Calculated properties

1. amorphous SiO2 with 4.1 × 10¹⁴ OH groups/cm², reaction (O)2SiHCl* + H2O → (O)2SiH(OH)* + HCl (co-reactant's ligand exchange; following O-H* + SiHCl3 → O-SiHCl2* + HCl and then O-H* + O-SiHCl2* → (O)2SiHCl* + HCl; the grafted Si is bonded to two O of the surface), calculated in a cell of 1.45 square nanometers: transition-state theory on rev-vdW-DF2//r2SCAN+rVV10 (remark: r2SCAN+rVV10 missed its lab check on barriers; one patch of a glass that a learned potential made; the saddle may be that of another motion) log10 of the rate constant of crossing the barrier in s⁻¹ (from the adsorbed state, 300 °C) 3.3, log10 of the rate constant of crossing the barrier in s⁻¹ (from the adsorbed state, 400 °C) 4.3